DFT results

We ran r2SCAN on a randomly substituted solid solution of Nb3Te0.5Rh0.5 in Pm-3n, no. 223 and found that its energy of mixing is 33.3 meV per atom, its solid-solution interaction parameter W is 0.533 eV per shared site, its density is 9.24 g/cm^3 and its departure of the cell volume from Vegard's law (positive if larger) is 0.2 %.

We ran r²SCAN+rVV10 on a randomly substituted solid solution of WTeSe in P63/mmc, no. 194 and found that its energy of mixing is 19.0 meV per atom, its solid-solution interaction parameter W is 0.114 eV per shared site, its density is 9.23 g/cm^3 and its departure of the cell volume from Vegard's law (positive if larger) is 1.4 %.

When a randomly substituted solid solution of Ti0.381Pt0.619Se2 in P-3m1, no. 164 is calculated with r²SCAN+rVV10, the energy of mixing is 39.1 meV per atom, the solid-solution interaction parameter W is 0.497 eV per shared site, the net magnetic spin moment μ_spin is 0.00 μB per atom, the density is 7.37 g/cm^3 and the departure of the cell volume from Vegard's law (positive if larger) is 3.4 %.

When a randomly substituted solid solution of Zn0.125Mg0.875SiN2 in Pna21, no. 33 is calculated with r2SCAN, the energy of mixing is -0.5 meV per atom, the solid-solution interaction parameter W is -0.017 eV per shared site, the density is 3.36 g/cm^3 and the departure of the cell volume from Vegard's law (positive if larger) is 0.0 %.

When a randomly substituted solid solution of CoSn0.75Pt0.25F6 in R-3, no. 148 is calculated with r²SCAN+U, the energy of mixing is 0.7 meV per atom, the solid-solution interaction parameter W is 0.030 eV per shared site, the net magnetic spin moment μ_spin is 0.00 μB per atom, the density is 4.92 g/cm^3 and the departure of the cell volume from Vegard's law (positive if larger) is -0.3 %.

When a random alloy of Ge0.244Sn0.756 in Fd-3m is calculated with r2SCAN, the energy of mixing is 36.6 meV per atom, the solid-solution interaction parameter W is 0.198 eV per shared site, the density is 5.57 g/cm^3 and the departure of the cell volume from Vegard's law (positive if larger) is 0.1 %.

We ran r2SCAN on a randomly substituted solid solution of Zr0.25Sc0.75Ir3B4 in P63/m, no. 176 and found that its energy of mixing is -3.5 meV per atom, its solid-solution interaction parameter W is -0.149 eV per shared site, its density is 12.99 g/cm^3 and its departure of the cell volume from Vegard's law (positive if larger) is 0.0 %.

When a randomly substituted solid solution of Mg0.067Zn0.933O in P63mc, no. 186 is calculated with r2SCAN, the energy of mixing is -1.0 meV per atom, the solid-solution interaction parameter W is -0.031 eV per shared site, the density is 5.53 g/cm^3 and the departure of the cell volume from Vegard's law (positive if larger) is 0.0 %.

When a randomly substituted solid solution of Mn0.25Ta0.75B2 in P6/mmm, no. 191 is calculated with r2SCAN, the energy of mixing is -12.1 meV per atom, the solid-solution interaction parameter W is -0.194 eV per shared site, the density is 10.53 g/cm^3 and the departure of the cell volume from Vegard's law (positive if larger) is 2.3 %.

We ran r²SCAN+U on a random alloy of Ni2Ge0.75Fe0.25O4 in Fd-3m and found that its energy of mixing is 4.5 meV per atom, its solid-solution interaction parameter W is 0.169 eV per shared site, its net magnetic spin moment μ_spin is 0.36 μB per atom, its density is 5.91 g/cm^3 and its departure of the cell volume from Vegard's law (positive if larger) is 0.1 %.

When a random alloy of Ti0.75Hf0.25Si in Pnma is calculated with r2SCAN, the energy of mixing is 17.1 meV per atom, the solid-solution interaction parameter W is 0.182 eV per shared site, the density is 5.88 g/cm^3 and the departure of the cell volume from Vegard's law (positive if larger) is 0.5 %.

We ran r2SCAN on a randomly substituted solid solution of Ba3V0.5As1.5O8 in R-3m, no. 166 and found that its energy of mixing is -0.5 meV per atom, its solid-solution interaction parameter W is -0.018 eV per shared site, its density is 5.47 g/cm^3 and its departure of the cell volume from Vegard's law (positive if larger) is 0.0 %.

We ran r2SCAN on a random alloy of Si0.867Tc0.133C in F-43m and found that its energy of mixing is 141.7 meV per atom, its solid-solution interaction parameter W is 2.452 eV per shared site, its net magnetic spin moment μ_spin is 0.07 μB per atom, its density is 3.84 g/cm^3 and its departure of the cell volume from Vegard's law (positive if larger) is 1.0 %.

We ran r2SCAN on a random alloy of V0.733Mn0.267B in Cmcm and found that its energy of mixing is 39.8 meV per atom, its solid-solution interaction parameter W is 0.407 eV per shared site, its net magnetic spin moment μ_spin is 0.27 μB per atom, its density is 5.90 g/cm^3 and its departure of the cell volume from Vegard's law (positive if larger) is 0.5 %.

We ran r2SCAN on a random alloy of ZnAl1.25Ga0.75O4 in Fd-3m and found that its energy of mixing is 5.5 meV per atom, its solid-solution interaction parameter W is 0.082 eV per shared site, its density is 5.24 g/cm^3 and its departure of the cell volume from Vegard's law (positive if larger) is 0.0 %.

We ran r2SCAN on a random alloy of Pt3Ge0.5Ga0.5 in I4/mcm (remark: The cell didn't keep the structure that is given, since the atoms of one kind of site moved 0.10 Å together, so its values are those of a distorted form) and found that its energy of mixing is -6.8 meV per atom, its solid-solution interaction parameter W is -0.109 eV per shared site, its density is 18 g/cm^3 and its departure of the cell volume from Vegard's law (positive if larger) is 0.1 %.